Simulation summary

In2Al3P4Sb (space group Imm2, No. 44) | r²SCAN | density 3.829 g cm⁻³ | mean nearest-neighbour (NN) spacing 2.425 Å | lattice parameter along the a axis 4.083 Å | length of lattice vector b 20.40 Å | unit-cell parameter c 5.791 Å | average P-site bond length (4 nearest neighbors) 2.473 Å
Ag3AuZn (space group C2/c) | r²SCAN | density 11.65 g cm⁻³ | mean nearest-neighbour (NN) spacing 2.815 Å | lattice parameter along the a axis 5.018 Å | length of lattice vector b 14.25 Å | unit-cell parameter c 5.028 Å | β angle of the conventional unit cell 111.6 °